First-principles data

Compound & Symmetry & Method & Remark & E − E(Amm2) [meV per atom] \\
\hline
cubic BaTiO3 & Pm-3m, #221 & SevenNet-l3i5+D3(BJ) (machine-learned potential) & - & 5.96 \\
MgZnO2 & R-3m, #166 & MACE-MPA-0 (machine-learned potential) & - & 3.74 \\
Pb2ZrTiO6 & R3m, #160 & DFT-LDA & doubtful: it includes the strain energy of another functional's geometry & -6.96 \\
PbZrO3 & Pnma, #62 & DFT (PBE) & doubtful: it includes the strain energy of another functional's geometry & 5.65 \\
CaSrZr2O6 & P4/mmm, #123 & DFT (PBE) & - & 27.00 \\
CsNbO3 & R3m, #160 & DFT (PBE) & - & 73.59 \\
Sr2ZrTiO6 & I4/m, #87 & AM05+U & - & -35.26 \\
BaPbZr2O6 & Cm & r2SCAN meta-GGA & doubtful: it includes the strain energy of another functional's geometry & -0.03 \\
Ba2SnTiO6 & P4mm & DFT (PBE) & - & -2.36 \\
Sr2ZrHfO6 & I4/m, #87 & PW91 & doubtful: it includes the strain energy of another functional's geometry & -29.47 \\
Fe2OF3 & Pmn2_1, #31 & CHGNet 0.3.0 (machine-learned potential) & not the ground state & -6.25 \\
PbSrZr2O6 & Cm, #8 & r2SCAN meta-GGA & doubtful: it includes the strain energy of another functional's geometry & -3.36 \\